DFT results

According to PBEsol, the monoclinic Ti₂CoIn (110) surface (space group C2/m) (9.0 Å film) has a surface energy of 1.82 J m-2.
At the SevenNet-l3i5 (machine-learned potential) level, the tetragonal Ti₂CoCu (110) surface (space group P4mm) (4.3 Å film) shows a surface energy of 1.58 J m-2.
According to vdW-DF2, the orthorhombic Ag₂GeS₂Te (010) surface (space group Imm2) (17.8 Å film) (remark: doubtful: it includes the strain energy of another functional's geometry) has a surface energy of 0.35 J m-2.
According to AM05, the tetragonal BaLa₂Zn₃ (110) surface (space group P4/mmm) (10.7 Å film) (remark: doubtful: it includes the strain energy of another functional's geometry) has a surface energy of 0.91 J m-2.
At the TM level, the orthorhombic gallium orthotantalate (010) surface (space group Pna2₁) (9.3 Å film) (remark: doubtful: it includes the strain energy of another functional's geometry) shows a surface energy of 1.85 J m-2.
According to PET-MAD-S 1.6 (machine-learned potential), the trigonal YZr₃C₂S₂ (112̄0) surface (space group P3m1) (3.4 Å film) has a surface energy of 1.74 J m-2.
According to PET-MAD-S 1.6 (machine-learned potential), the orthorhombic PdCu₅Zn₆ (010) surface (space group Cmmm) (11.4 Å film) has a surface energy of 1.46 J m-2.
According to LDA, the monoclinic sodium hexafluoroscandate (001) surface (16.2 Å film) (remark: doubtful: it includes the strain energy of another functional's geometry) has a surface energy of 0.51 J m-2.